r²SCAN predicts that MgSb2O6 [C2/m] has an average nearest-neighbor distance at the 5-coordinate Sb site of 1.969 Å.